an O vacancy near the interface of amorphous Al2O3 on amorphous SiO2 (2.6 Å into the amorphous Al2O3 from interface 1, at a site bonded to 3 Al) was studied in HSE06 hybrid DFT (remark: one site in one model; one charge is only metastable; the glass itself may hold the carrier; this method missed its lab check), where its E(0/-1) − E$_V$, with E$_V$ of amorphous Al$_2$O$_3$ equals 5.98 eV, its energy from the 0/-1 transition level up to the amorphous Al$_2$O$_3$ CBM equals -0.55 eV, its E(0/-1) − E$_V$, with E$_V$ of amorphous SiO$_2$ equals 6.50 eV and its energy from the 0/-1 transition level up to the amorphous SiO$_2$ CBM equals 0.97 eV.